Formula	Space group	System	experiment	Method	Remark	Result
permingeatite (Cu$_{3}$SbSe$_{4}$)	-	Mo$_\text{Cu}$ defect (site 1 of 2), Mo doping level: 6.67%	-	BLYP	-	average DOS within approximately ±0.4 eV of the Fermi level 0.405 states/eV per atom
monoclinic S2 Sn1 Te2 Zr1	C2/m, no. 12	-	-	BEEF-vdW	-	average DOS within approximately ±0.4 eV of the Fermi level 0.272 states/eV per atom
tetragonal Ni5 V4	I4/mmm, no. 139	Cu$_\text{Ni}$ defect (next to 8 Ni and 4 V), on 1 of 15 sublattice sites	-	LDA	-	average DOS within approximately ±0.4 eV of the Fermi level 1.161 states/eV per atom
orthorhombic Co2 Sc1 Zn1	Cmcm, no. 63	-	-	optB88-vdW	-	average DOS within approximately ±0.4 eV of the Fermi level 0.998 states/eV per atom; largest local spin magnetic moment μ$_{spin}$ 0.000 μ_B
tetragonal Cu2 Sc2 Sn1(101) surface	P4/mbm, no. 127	9.3 Å thick	-	PBEsol	-	electron work function 3.3 eV
hexagonal B2 Fe3 U1	P6/mmm, no. 191	V$_\text{B}$ (q = 0) defect, 36-atom simulation cell, with respect to the elemental phases	-	LDA	doubtful: it includes the strain energy of another functional's geometry	ΔE$_{f}$ 2.5 eV
Co3Pd5	P4/mmm	-	-	HLE17	-	average DOS within approximately ±0.4 eV of the Fermi level 0.605 states/eV per atom; spin polarization around the Fermi energy -63.23 %; largest local spin magnetic moment μ$_{spin}$ 2.086 μ_B
tetragonal C8 Co3 Ru1 Sc4	I-42m, no. 121	-	-	HISS	-	average DOS within approximately ±0.4 eV of the Fermi level 0.166 states/eV per atom; alloy formation enthalpy from the P4/nmm parent compounds ScRuC$_{2}$ and ScCoC$_{2}$ 3.275 meV atom⁻¹
monoclinic Ag2 Sb1 Sn1 Te4	P2/m, no. 10	Sn$_\text{Sb}$ (q = 0) defect, supercell of 32 atoms	-	HSE06	-	average DOS within approximately ±0.4 eV of the Fermi level 0.247 states/eV per atom
cubic perovskite KCuF$_{3}$	-	Fe$_\text{Cu}$ defect, on 1 of 7 sublattice sites	-	r²SCAN	-	unit-cell parameter a 4.049 angstrom; mean distance between the dopant and its 6 nearest neighbours 1.927 angstrom; volume change per atom 3.772 %
trigonal Bi2 Ni1 Pt1(11-20) surface	P-3m1, no. 164	10.7 Å thick	-	r²SCAN	-	average nearest-neighbour interatomic distance 2.660 angstrom; geometric slab thickness excluding atomic radii 8.599 angstrom; minimum nearest-neighbour distance 2.587 angstrom
monoclinic Ag1 In1 Ni3	C2/m, no. 12	-	-	r²SCAN	-	average DOS within approximately ±0.4 eV of the Fermi level 0.840 states/eV per atom; spin polarization around the Fermi energy -32.88 %; largest local spin magnetic moment μ$_{spin}$ 0.500 μ_B
SrAs3	C2/m	Ge substituting for As (6-fold site), 8.33% Ge	-	LDA	-	average DOS within approximately ±0.4 eV of the Fermi level 0.186 states/eV per atom
hexagonal Mo1 Te2	P6$_{3}$mc, no. 186	sheet, 2 ML	Mo1 Te2 (phase not stated): optical gap 1.1 eV (monolayer, A-exciton energy)	HSE06	-	computed band-gap energy 1.5 eV
monoclinic Cl2 Cr1 H4 O2	C2/m, no. 12	-	-	HSE06	not the ground state	computed maximum bandgap in the neighbourhood of the Fermi energy 3.549 eV; computed energy of the lowest unoccupied state relative to the highest occupied state 3.549 eV; largest local spin magnetic moment μ$_{spin}$ 3.291 μ_B
hexagonal B1 Ge1 Mn6 Si1	P-6, no. 174	-	-	PBEsol	-	average DOS within approximately ±0.4 eV of the Fermi level 0.909 states/eV per atom; spin polarization around the Fermi energy 45.60 %; largest local spin magnetic moment μ$_{spin}$ 2.079 μ_B; alloy formation enthalpy from the P-62m parent compounds Mn$_{6}$BGe$_{2}$ and Mn$_{6}$BSi$_{2}$ 1.572 meV atom⁻¹
Ca2Pd2Ga	C2/c	-	-	r²SCAN	-	average DOS within approximately ±0.2 eV of the Fermi level 0.302 states/eV per atom
rhombohedral Ag3 Bi3 Ga1 S8	R-3m, no. 166	O$_\text{i}$ (q = 0) defect, 30-atom simulation cell, with respect to the elemental phases	-	PBEsol	-	ΔE$_{f}$ -0.7 eV
rhombohedral Al7 P4 Sb3	R3, no. 146	V$_\text{Al}$ (q = 0) defect (site 1 of 3), 42-atom simulation cell, with respect to the elemental phases	-	r²SCAN	-	ΔE$_{f}$ 4.9 eV
orthorhombic Al2 Ca1 Te4	Cccm, no. 66	Bi$_\text{Te}$ defect (site 2 of 2), on 1 of 16 sublattice sites	-	PBEsol	-	computed maximum bandgap in the neighbourhood of the Fermi energy 0.680 eV; computed energy of the lowest unoccupied state relative to the highest occupied state 0.000 eV
fluorite-type PtSn$_{2}$(110) surface	-	4.6 Å thick	-	PBEsol	-	E$_{surf}$ 0.8 J m-2
HgZn5S4Se2	P1	neutral S-on-Se antisite (next to 4 Zn), 24-atom cell	-	PBEsol+D3	-	computed maximum bandgap in the neighbourhood of the Fermi energy 0.761 eV; computed energy of the lowest unoccupied state relative to the highest occupied state 0.761 eV
tetragonal La3 N3 Ni2 P2	I4/mmm, no. 139	V$_\text{N}$ (q = 0) defect (next to 6 La), 50-atom simulation cell, with respect to the elemental phases	-	r²SCAN+rVV10	-	ΔE$_{f}$ 3.0 eV
NbRh3	Pm-3m	-	-	r²SCAN	-	average DOS within approximately ±0.2 eV of the Fermi level 0.526 states/eV per atom; mean magnitude of the group velocity on the Fermi surface 5.493 10⁵ m/s
cubic Co1 H6 La1 Sr1	F-43m, no. 216	La$_\text{i}$ (q = 0) defect, supercell of 36 atoms	-	PBEsol+DMFT	-	largest screened d-shell local moment in the paramagnetic phase 0.479 μ_B; max. d-shell μ$_{inst}$ 1.377 μ_B
Zr2TiSe6	P-31m	sheet, 2 layers	-	r²SCAN+D3(BJ)	-	computed minimum direct band gap 0.826 eV
rhombohedral Ag1 Al3 Ti2	R-3m, no. 166	-	-	MS-PBEl	-	average DOS within approximately ±0.4 eV of the Fermi level 0.586 states/eV per atom; spin polarization around the Fermi energy -29.92 %
tetragonal Fe1 Pt2 Ta1	I4/mmm, no. 139	V$_\text{Fe}$ (q = 0) defect, 36-atom simulation cell, with respect to the elemental phases	-	r²SCAN	-	ΔE$_{f}$ 1.1 eV
hexagonal WSi$_{2}$	P6$_{2}$22, no. 180	Co$_\text{Si}$ defect, on 1 of 18 sublattice sites	-	MACE-MPA-0 (machine-learned potential)	-	ΔE$_{sub}$ 0.1 eV
monoclinic Ni3 Pt1(010) surface	C2/m, no. 12	6.5 Å thick	-	PBEsol	-	average DOS within approximately ±0.2 eV of the Fermi level 1.623 states/eV per atom; spin polarization around the Fermi energy -72.07 %; largest local spin magnetic moment μ$_{spin}$ 0.846 μ_B
orthorhombic LaYO3	Pnma	(001) surface, 8.8 Å film	-	HISS	-	computed minimum direct band gap 5.353 eV
monoclinic Cu2 Ge1 Te3	Cm, no. 8	C$_\text{Ge}$ defect, on 1 of 5 sublattice sites	-	HSE12s	-	average DOS within approximately ±0.4 eV of the Fermi level 0.156 states/eV per atom